Computed values

rock-salt CsBr, neutral O interstitial defect (O_i), 32-atom cell, Br-rich / SevenNet-l3i5+D3(BJ) (machine-learned potential) / E_f: 0.98 eV
ordered Sn0.5Ge0.25Si0.25O2 in #35, neutral Sn vacancy (V_Sn) (site 1 of 2), 24-atom cell, from the pure elements / PBEsol / E_f: 10.94 eV
Mg3CdH5F3 in Amm2, neutral H vacancy (site 2 of 2), 24-atom cell, from the pure elements / SevenNet-l3i5 (machine-learned potential) / E_f: -0.31 eV
NaCl-type CsF, neutral F vacancy (V_F), 32-atom cell, F-rich / LDA (remark: doubtful: it includes the strain energy of another functional's geometry) / E_f: 6.39 eV
Lu2CdSe4 in #227, neutral Cd on the Lu site (Cd_Lu), 28-atom cell, from the pure elements / PBE (remark: doubtful: it includes the strain energy of another functional's geometry) / E_f: 4.39 eV
ordered TaAs1.5P0.5 in #8, neutral Ta vacancy (V_Ta) (next to 5 As, 3 P and 1 Ta), 36-atom cell, from the pure elements / PBEsol / E_f: 4.46 eV
ordered Sn0.125Si0.875 in #215, neutral Si vacancy (V_Si) (next to 4 Si), 32-atom cell, Si-rich / r2SCAN / E_f: 2.98 eV
SnSi2Ge3 in #156, neutral Ge on the Sn site (Ge_Sn) (site 1 of 2), 48-atom cell, from the pure elements / r2SCAN / E_f: -0.28 eV
SnSi4CGe4 in #8, neutral Ge vacancy (V_Ge) (site 4 of 4), 30-atom cell, from the pure elements / PBEsol / E_f: 1.66 eV
GaAlS3 in #161, neutral Ga vacancy (V_Ga), 40-atom cell, from the pure elements / MACE-MPA-0+D3(BJ) (machine-learned potential) / E_f: 3.18 eV
ordered Hg0.5Zn0.5Se0.5Te0.5 in #160, neutral Hg on the Se site (Hg_Se), 28-atom cell, from the pure elements / LAK (remark: doubtful: it includes the strain energy of another functional's geometry) / E_f: 3.07 eV
ordered K0.5Li0.5BiO3 in #146, neutral Bi self-interstitial (Bi_i), 30-atom cell, from the pure elements / PBE (remark: doubtful: it includes the strain energy of another functional's geometry) / E_f: -1.90 eV
Ga2AlPAs2 in #44, neutral P on the As site (P_As), 30-atom cell, from the pure elements / PBEsol+D3 (remark: doubtful: it includes the strain energy of another functional's geometry) / E_f: -0.17 eV
MoReS2Te2 in #44, neutral Te self-interstitial (Te_i), 24-atom cell, from the pure elements / optB88-vdW (remark: doubtful: it includes the strain energy of another functional's geometry) / E_f: 4.24 eV
ordered GaP0.25As0.75 in #160, neutral Ga self-interstitial (Ga_i), 32-atom cell, from the pure elements / PBE (remark: doubtful) / E_f: 2.56 eV
Ge2Si7C3 in #8, neutral C vacancy (V_C) (site 2 of 3), 36-atom cell, from the pure elements / MACE-MPA-0 (machine-learned potential) / E_f: 0.39 eV
MnFe2Al in #166, neutral Fe vacancy (V_Fe), 32-atom cell, from the pure elements / LDA (remark: doubtful) / E_f: 1.83 eV
Cd3SeTe2 in #5, neutral Te on the Cd site (Te_Cd) (next to 2 Se and 2 Te), 24-atom cell, from the pure elements / PET-OMat-S (machine-learned potential) / E_f: 1.75 eV
CaMgSi in #62, neutral Si vacancy (V_Si), 24-atom cell, from the pure elements / LDA (remark: doubtful: it includes the strain energy of another functional's geometry) / E_f: 2.22 eV
MoSSe in #187, neutral Mo vacancy (V_Mo) (next to 6 Se), 24-atom cell, from the pure elements / optB86b-vdW (remark: doubtful: it includes the strain energy of another functional's geometry) / E_f: 4.95 eV
RhIrO4 in #65, neutral Ir vacancy (V_Ir), 24-atom cell, from the pure elements / PBE / E_f: 4.10 eV
ordered Zr0.25Ti0.75Si2 in #38, neutral Ti vacancy (V_Ti) (site 1 of 2), 36-atom cell, from the pure elements / PBEsol / E_f: 3.11 eV
Sn3PbSe4 in #221, neutral Pb on the Se site (Pb_Se) (next to 6 Sn), 32-atom cell, from the pure elements / PET-OMat-S (machine-learned potential) / E_f: 1.98 eV
hexagonal perovskite RbNiCl3, neutral Rb vacancy (V_Rb), 30-atom cell, from the pure elements / PET-OMat-S (machine-learned potential) / E_f: 3.69 eV